When a vacancy of O in monoclinic HfO2 (space group P21/c) (charge -2, spin 1, on the O site with 4 Hf at a mean 2.20 Å, about C1 symmetry) is calculated with DD-PBE0 on HSE06 geometries (remark: the ground state is unsure), the total spin-up minus spin-down population of the Hf atoms is 1.38 electrons and the total spin-up minus spin-down population of the O atoms is 0.62 electrons. When an O vacancy defect in zircon-type HfSiO4 (net charge -3, electron spin 1/2, roughly Cs local symmetry) is calculated with HSE06 (remark: the state is in doubt), the total spin-up minus spin-down population of the Hf atoms is 0.48 electrons, the total spin-up minus spin-down population of the O atoms is 0.28 electrons and the total spin-up minus spin-down population of the Si atoms is 0.23 electrons. When La at the Zr position in HfZrO4 (hafnium zirconium oxide) (space group Pc) (polar orthorhombic phase, Hf and Zr in alternate (001) planes, charge +1, spin 1, about C1 symmetry) is calculated with HSE06 (remark: a lower, rearranged state exists; the defect's images may have set the spin's place), the total spin-up minus spin-down population of the Hf atoms is -0.02 electrons, the total spin-up minus spin-down population of the La atoms is 0.04 electrons, the total spin-up minus spin-down population of the O atoms is 2.02 electrons and the total spin-up minus spin-down population of the Zr atoms is -0.05 electrons.